Computed values

B3N3H6 (space group P43212, no. 96) | r2SCAN+rVV10 | net magnetization 0.00 Bohr magnetons per atom
Mg2ZnN2 (magnesium zinc nitride) (space group I4/mmm, no. 139) | DFT (r2SCAN) | modulus of rigidity (G) 31 GPa | Young's modulus of elasticity 84 GPa
Ag2CdGeTeS3 (space group Pmn21, no. 31) | DFT (r2SCAN) | mass per unit volume 5.21 g cm⁻³ | cohesive energy 3.08 eV atom⁻¹
Zn2SnON2 (space group I-4m2, no. 119) | DFT (r2SCAN) | mass per unit volume 6.30 g cm⁻³ | energy relative to competing phases 15 meV/atom | cohesive energy 3.69 eV atom⁻¹
LiCu3Ge2O6 (space group C2/m) | DFT (r2SCAN) | modulus of rigidity (G) 69 GPa | Young's modulus of elasticity 180 GPa
intermetallic La2Pd15Au2 (space group R-3m, no. 166), (01-11) face | DFT (r2SCAN) | surface energy 1.43 J m-2
KHI2 (space group P21/c, no. 14), gap: HSE06, wavelength: 589, thickness: 500 | r2SCAN with independent particles and HSE06's gap, where absorption reaches 1 per μm | photon energy at α = 1 × 10⁴ cm⁻¹ 4.78 eV
antifluorite Li2Te (space group Fm-3m) | DD-r2SCANH with spin-orbit coupling | offset of the lowest direct gap above the band gap computed with DD-r²SCANH 0.91 eV
KAuAl2Te4 (space group I41/acd), temperature: 300 | Boltzmann equation in PET-MAD, on a structure that the potential relaxed and DFT didn't | mean phonon thermal conductivity κ_ph at 300 K from the Peierls-Boltzmann equation with a learned interatomic potential 0.35 W/mK | maximum directional lattice thermal conductivity κ_lat at T = 300 K (BTE with MLIP force constants) 0.42 W/mK | LTC in the most thermally resistive direction at 300 K from the phonon Boltzmann equation with MLIP force constants 0.31 W/mK | κ_L,max/κ_L,min at 300 K (MLIP, BTE) 1.36 | mean lattice contribution to the thermal conductivity at 300 K with all elements monoisotopic (Boltzmann equation, machine-learnt potential) 0.35 W/mK | average phonon linewidth-to-frequency ratio at 300 K from the Boltzmann transport equation with a machine-learned interatomic potential 5.24 %
Cr2TiV2O10 (chromium titanium vanadium oxide) (space group P21/m, no. 11) | r2SCAN+U | bulk modulus B_0 129 GPa
RbNaMo2O4 (rubidium sodium molybdenum oxide) (space group R-3m, no. 166) | r2SCAN+U | net magnetization 0.00 Bohr magnetons per atom
intermetallic Pb4Bi3 (space group R-3, no. 148) | r2SCAN+rVV10 | formation energy from the elements 0.02 eV atom⁻¹
SmMn2O5 mullite | r2SCAN+U (remark: 4f moments left out) | maximum on-site magnetic moment 3.28 μ_B | magnetization 0.00 T | energy advantage of parallel spin alignment over the best alternative arrangement -5 meV per magnetic atom
Si2B7P7 (space group R3m, no. 160) | DFT (r2SCAN) | net magnetization 0.00 Bohr magnetons per atom
Ba3O (barium oxide) (space group P63/mcm, no. 193) | r2SCAN+rVV10 | formation energy from the elements -1.35 eV atom⁻¹
Na2CaTi3W3FeCo5As9 (space group Cm, no. 8), (001) face, spin polarization neglected | DFT (r2SCAN) (remark: may be polar) | surface energy 0.82 J m-2